## BaAgBi (space group P6<sub>3</sub>/mmc, No. 194)
PBEsol results
shear modulus (Hill average): 24.84 GPa
Young's modulus (Hill average): 61.66 GPa
elastic constant C11: 94.19 GPa
elastic constant C12: 35.84 GPa
elastic constant C13: 21.03 GPa
elastic constant C33: 44.23 GPa

## MnCo<sub>2</sub>In (space group Fm-3m, No. 225), in the unit cell of MnCo<sub>2</sub>Al
HSE06 results
remark: doubtful
shear modulus (Hill average): 83.17 GPa
Young's modulus (Hill average): 211.4 GPa
elastic constant C11: 210.7 GPa
elastic constant C12: 125.0 GPa
elastic constant C44: 129.4 GPa
Poisson's ratio (Hill average): 0.271

## Mg<sub>3</sub>Y<sub>2</sub>Lu<sub>2</sub>Co<sub>2</sub> (space group C2/m, No. 12), C2/m atomic arrangement with 75% mixed pairs
PET-OMat-S (machine-learned potential) results
shear modulus (Hill average): 24.34 GPa
Young's modulus (Hill average): 62.10 GPa
highest zone-centre vibration of the computed cell: 243.1 cm⁻¹
energy relative to the P2/m order: -7.139 meV/atom
Poisson's ratio (Hill average): 0.276
longitudinal speed of sound in a polycrystal: 3.715 km/s

## BaZnGe2O6 (space group R-3)
PBEsol results
shear modulus (Hill average): 46.88 GPa
Young's modulus (Hill average): 122.8 GPa
elastic constant C11: 243.4 GPa
elastic constant C12: 86.93 GPa
elastic constant C13: 34.18 GPa